Compound	Case	Functional	Remark	Energy difference between substitutional Sn and the most stable state of Sn there [eV]	Energy difference between the substitutional Sn–vacancy pair on Mo sites and the most stable state of Sn there [eV]	Energy of the Sn interstitial/interstitialcy relative to the lowest-energy Sn configuration there [eV]
Sn diffusion along the coincidence interface of Mo(001) with TiN(001)	domain-matched at 8:9 surface unit cells, 45° twist, TiN carrying strains of -0.7% and -0.7%	RPBE	the same calculation in r2SCAN missed its lab check; an idealized interface	0.00	0.29	1.92